compound & space group & method & effective mass of electrons [m₀] \\
\hline
B$_3$C$_6$PN$_2$ & P1 & DFT-PBE & 0.43 \\